## (1 0 1) Hf4NiSi surface (P4/mcc), film 8.0 angstroms in thickness
HSE results
theoretical E_gap: 0.0 eV

## (1 0 0) CaBiO2I surface (I4mm), film 4.0 angstroms in thickness
TASK results
ionization potential (IP): 5.7 eV

## CrGa3 (P4_2/mnm), neutral vacant chromium site (Va_Cr), 32-atom supercell, Ga-rich conditions
DFT-LDA results
remark: doubtful: it includes the strain energy of another functional's geometry
defect formation enthalpy ΔHf: 1.7 eV

## HfZrTi2Te6 (Pm)
GGA-PBEsol results
atomic volume: 25 Å³ per atom